Simulation summary

* ClF3Li4 (space group Pm-3m): PBEsol ρ_calc 2.375 g cm⁻³, mean distance to the closest neighbouring atom 2.190 angstrom, a 4.380 angstrom, mean nearest-neighbour (NN) distance of chlorine for a coordination number of 6 2.190 angstrom, mean nearest-neighbour (NN) distance of fluorine for a coordination number of 6 2.190 angstrom